Computed values

r2SCAN predicts that a tetragonal lanthanum oxytelluride(103) slab (space group I4/mmm, no. 139) has a surface formation energy of 0.7 J/m^2.
r2SCAN+rVV10 gives monoclinic ordered AgInTe1.5S0.5 (space group C2, no. 5) a calculated band-gap energy of 0.6 eV.
r2SCAN gives tetragonal MnPd4 (space group I4/m, no. 87) a largest atomic magnetic moment of 4.21 μ_B, a μ_0M of 0.00 T, an absolute value of the spin polarization at E_F of 0.00 % and an energy change from FM to the most stable non-FM ordering of -38 meV per magnetic atom.
r2SCAN predicts that orthorhombic Si2Se (space group Cmcm, no. 63) has a calculated minimum direct energy gap of 0.14 eV.
r2SCAN+rVV10 predicts that triclinic Cs2Ni(NO3)4 (space group P-1, no. 2) (remark: the magnetic order is undecided) has a magnetic moment per atom of 0.1 μ_B/atom.
r2SCAN gives monoclinic Y3Ni7Ge4 (space group C2/m, no. 12) a ρ of 7.58 g/cm³, a signed distance to the hull of all other phases (positive above) of 43 meV atom⁻¹, an E_coh of 4.92 eV/atom and a total density of states (TDOS) at E_F of 0.62 per eV per atom.
In experiments on GeSe3 (amorphous), the density is 4.355 g/cm³ (293 K). optB86b-vdW predicts that monoclinic GeSe3 (space group P21/m, no. 11) has a ρ of 5.22 g/cm³, a signed distance to the hull of all other phases (positive above) of 84 meV atom⁻¹ and a total density of states (TDOS) at E_F of 0.04 per eV per atom.
HSE06 gives Rb2ZnSnTe4 (space group I-4) a volume of 40 Å³ per atom.
r2SCAN+rVV10 gives a hexagonal gallium iodate(10-10) slab (space group P63, no. 173) a surface formation energy of 0.6 J/m^2.
r2SCAN+U gives an orthorhombic vanadium sesquioxide(111) slab (space group Ibca, no. 73) (on: cation) (remark: with the H2O split) an adsorption energy E_ads of H2O on a surface metal or metalloid cation of -1.35 eV and an adsorption energy difference (H2O minus NH3) at a metal or metalloid cation site of -0.23 eV.
HSE06 predicts that rhombohedral Nd3HoO6 (space group R-3, no. 148) has a volume of 16 Å³ per atom.
r2SCAN gives Ti4BN2 (space group P-1) a ρ of 4.91 g/cm³, a signed distance to the hull of all other phases (positive above) of 58 meV atom⁻¹, an E_coh of 6.33 eV/atom and a total density of states (TDOS) at E_F of 0.41 per eV per atom.
r2SCAN+rVV10, against HSE06's band edges predicts that vanadium on the copper site in tetragonal ordered CuIn0.5Al0.5Te2 (space group I-4, no. 82) has a donor ionization energy ΔE_D from the conduction band edge of 0.45 eV, a deepest defect transition level, from the nearer of the VBM and CBM of 0.45 eV, a defect-related photoluminescence (PL) peak energy of 0.91 eV and a classical barrier for nonradiative carrier capture of 1.08 eV.
r2SCAN predicts that the (131) surface of Pd2PtCd (space group Cmmm) has a vacuum work function of 4.7 eV.
r2SCAN's harmonic phonons predicts that rock salt strontium oxide (space group Fm-3m, no. 225) has a zero-point renormalization of the band gap at fixed lattice parameters (r2SCAN phonons) of -355 meV and an electron–phonon band gap shift at room temperature from r2SCAN phonons, excluding thermal expansion of -402 meV.
r2SCAN gives trigonal Ag18CuN6Se5O18 (space group P3, no. 143) a magnetic moment per atom of 0.1 μ_B/atom.
r2SCAN+rVV10 predicts that a tetragonal Cs3ZnBr5(211) slab (space group I4/mcm, no. 140) has a surface formation energy of 0.3 J/m^2.
r2SCAN gives triclinic TlMg8Sb7F40 (space group P1, no. 1) (spin polarisation off) a formation energy of -3.0 eV/atom.
r2SCAN gives sulfur dissolved at low concentration in rhombohedral Zr3N (space group R-3c, no. 167) a S solution enthalpy of -3.45 eV, a S dissolution enthalpy under solute-saturated conditions of 0.31 eV and a volume change per S solute atom of 13.4 Å³.
G0W0@r2SCAN predicts that LiBC4N4 (space group P-43m) (start: r²SCAN) has a smallest direct energy gap from single-shot GW with r²SCAN orbitals and eigenvalues of 10.92 eV and a ΔE_g (direct minus fundamental, G0W0 from r²SCAN) of 0.13 eV.
r2SCAN gives an orthorhombic La3AuN(121) slab (space group Pnma, no. 62) a vacuum work function of 2.3 eV.
r2SCAN gives tetragonal Ti5Cu3 (space group P4/mmm, no. 123) a modulus of elasticity in shear of 51 GPa and a Young's modulus (Y) of 136 GPa.
r2SCAN predicts that Zr2TcRu (space group Fm-3m) has a calculated band-gap energy of 0.0 eV.
r2SCAN gives orthorhombic Sr2Pd3Sb3 (space group Immm, no. 71) a ρ of 7.13 g/cm³, a signed distance to the hull of all other phases (positive above) of 5 meV atom⁻¹, an E_coh of 3.82 eV/atom and a total density of states (TDOS) at E_F of 0.28 per eV per atom.